Calculated properties

HSE06 predicts that a vacancy on the Mo sublattice paired with a neighbouring H adatom in free-standing monolayer 2H-MoS2 has a favoured charge state q for EF in the middle of the gap of 0.00 e, a maximum stable charge state of 1 e and a lowest thermodynamically stable charge state of -1 e.
HSE06 gives an in-layer tungsten interstitial in freestanding single-layer 2H-WS2 biaxially stretched by 4% (remark: a charge is only barely stable) a favoured charge state q for EF in the middle of the gap of 0.00 e, a maximum stable charge state of 1 e and a lowest thermodynamically stable charge state of 0.00 e.
HSE06 gives In-substitutional Bi in freestanding ML InSe (remark: a charge is only barely stable) a favoured charge state q for EF in the middle of the gap of 0.00 e, a maximum stable charge state of 2 e and a lowest thermodynamically stable charge state of 0.00 e.
rev-vdW-DF2 gives Se on W's site in free-standing monolayer WSe2 (2H) under 2% biaxial tension a favoured charge state q for EF in the middle of the gap of 0.00 e.
rev-vdW-DF2 gives I_Te point defect in suspended monolayer 2H-MoTe2 a favoured charge state q for EF in the middle of the gap of 1 e.
dielectric-dependent range-separated hybrid r2SCAN predicts that Cr_Mo point defect in suspended monolayer 2H-MoSe2 has a favoured charge state q for EF in the middle of the gap of 0.00 e, a maximum stable charge state of 1 e and a lowest thermodynamically stable charge state of -1 e.
r2SCAN+rVV10 predicts that the Cl-adatom defect on free-standing monolayer SnSe in the puckered phase has a favoured charge state q for EF in the middle of the gap of -1 e.
r2SCAN+rVV10 predicts that single O adatom on a freestanding 1T-PtSe2 monolayer has a favoured charge state q for EF in the middle of the gap of 0.00 e.
r2SCAN+rVV10 gives single Cu adatom on a freestanding 1T-SnS2 monolayer a favoured charge state q for EF in the middle of the gap of 1 e.